compound & space group & system & method & remark & result \\
\hline
low quartz (O$_{2}$Si) & - & (Sn$_\text{Si}$–H$_\text{i}$) defect complex, charge 0, spin 1/2, about C1 symmetry, nucleus: O with 1 Si at 1.60 Å and 1 Sn at 2.01 Å, 2.01 Å from the atom with the most spin & hybrid DFT (HSE06) & - & isotropic ¹⁷O hyperfine constant A$_{iso}$ -74.4 MHz; axial component of the ¹⁷O hyperfine tensor, (A∥ − A$_{iso}$)/2 -22.5 MHz; oxygen-17 quadrupole coupling constant (QCC) -4.27 MHz; electric field gradient asymmetry parameter 0.89; ∫(ρ↑ − ρ↓) dV over the atom's Voronoi cell 0.133 electrons; l = 0 projected spin population in the atom's PAW sphere 0.009 electrons \\
m-HfO$_{2}$ & - & As$_\text{O}$, charge 0, spin 1/2, on the O site with 3 Hf at a mean 2.08 Å, about C1 symmetry, nucleus: O with 3 Hf at 2.02 to 2.27 Å, 2.64 Å from the atom with the most spin & r2SCAN on HSE06 geometries & this charge is never the stable one; in a test radical the isotropic part was over 25% off the all-electron value & isotropic ¹⁷O hyperfine constant A$_{iso}$ -22.9 MHz; axial component of the ¹⁷O hyperfine tensor, (A∥ − A$_{iso}$)/2 -11.5 MHz \\
GaInO$_{4}$Zn & P2/m & (N$_\text{O}$–Sn$_\text{Ga}$) defect complex, Ga and Zn ordered in rows, charge +1, spin 1/2, on the O site with 2 Ga and 2 Zn at a mean 2.03 Å, about C1 symmetry, nucleus: O with 2 Ga at 1.88 to 2.23 Å and 2 Zn at 1.95 to 1.99 Å, 2.72 Å from the atom with the most spin & DD-PBE0 on HSE06 geometries & - & isotropic ¹⁷O hyperfine constant A$_{iso}$ -17.8 MHz; axial component of the ¹⁷O hyperfine tensor, (A∥ − A$_{iso}$)/2 -8.23 MHz; oxygen-17 quadrupole coupling constant (QCC) 3.01 MHz; ∫(ρ↑ − ρ↓) dV over the atom's Voronoi cell 0.045 electrons \\
baddeleyite (O$_{2}$Zr) & - & (V$_\text{O}$–V$_\text{Zr}$) defect complex, charge -1, spin 1/2, on the O site with 3 Zr at a mean 2.09 Å, about C1 symmetry, nucleus: O with 2 Zr at 2.15 to 2.22 Å, with the most spin & DD-PBE0 on HSE06 geometries & this charge is never the stable one & isotropic ¹⁷O hyperfine constant A$_{iso}$ -39.7 MHz; axial component of the ¹⁷O hyperfine tensor, (A∥ − A$_{iso}$)/2 -128 MHz; oxygen-17 quadrupole coupling constant (QCC) -15.2 MHz; ∫(ρ↑ − ρ↓) dV over the atom's Voronoi cell 0.882 electrons \\